We ran r2SCAN on the Σ3 (110) twist grain boundary in CsCl-type RuAl and found that its minimum Al–Al separation is 2.74 angstrom, its shortest aluminum-ruthenium distance is 2.51 angstrom and its minimum Ru–Ru separation is 2.55 angstrom. We ran r2SCAN on the asymmetric Σ3 [11̄0] tilt grain boundary with (331)/(5 5 11) boundary planes in fcc Al and found that its minimum Al–Al separation is 2.71 angstrom.